First-principles data

r2SCAN+rVV10 run on CuAu-I ordered In0.5Ga0.5As finished: energy of formation = -0.38 eV/atom